Crystal; Space group; Case; expt.; Method; Remark; Mean electron mass [m_e]
BN; Fmm2; -1% uniaxial strain along [010]; -; LDA; -; 0.46
PbCdTe₂; P3m1; -; -; LDA; -; 0.30
Na₂SnHfO₄; Cm; -; -; rev-vdW-DF2; -; 0.43
Ti₃Pt₃Ge₂Si; I-4m2; (001) biaxial strain, ε = +4.5%; -; GGA-PBE; -; 0.46
WSSe; P3m1; +2.4% biaxial strain in the (0001) plane, other dimensions held; -; GFN1-xTB (tight binding); -; 0.62
SnSi₅Ge₆; P-4m2; shear strain of +2.25% between the [110] and [001] directions; -; GFN1-xTB (tight binding); doubtful: the gap is so narrow that the bands may be inverted; 0.36
SnCaHf₂O₆; Amm2; -; -; LDA; -; 0.86
ordered Ge₀.₅Si₂.₅N₄; Pm; -; -; GFN1-xTB (tight binding); -; 0.88
3R-gallium(II) selenide; -; -; GaSe (phase not stated): electron mass 0.3 m_e (along c, direct-gap conduction band minimum); r²SCAN; -; 0.14
SiGe; P21/m; -; -; LDA; -; 0.25
silicon dioxide; Cc; uniaxial strain ε = -3.6% along [010]; SiO2 (amorphous): electron mass 0.5 m_e (film, tunnelling effective mass, thermally grown thin oxide, Fowler-Nordheim tunnelling); GGA-PBEsol; -; 0.54
yttrium orthotantalate; P-4m2; -; -; AM05; doubtful; 0.65